Iron at the yttrium position (Fe_{Y}) in cubic yttria (charge -2, spin 3/2, on the Y site with 6 O at a mean 2.28 Å, about C1 symmetry, nucleus: O with 4 Y at 2.22 to 2.29 Å, 3.72 Å from the atom with the most spin) was studied in hybrid DFT (HSE06), where its ¹⁷O principal hyperfine coupling constant (smallest in magnitude) equals 3.04 MHz, its ¹⁷O HFC principal value Aii (second largest in magnitude) equals 3.06 MHz, its ¹⁷O principal hyperfine coupling constant (largest in magnitude) equals 5.10 MHz and its core contribution to the ¹⁷O Fermi contact term equals -0.60 MHz.
Within hybrid DFT (HSE06), nickel at the titanium position (Ni_{Ti}) in anatase (titanium dioxide) (charge +2, spin 1, about C2 symmetry, nucleus: O with 3 Ti at 1.91 to 2.00 Å, 2.72 Å from the atom with the most spin, mean of 2 alike) (remark: a lower, rearranged state exists) is found to have a PAW-sphere p spin population of the atom of 0.030 electrons.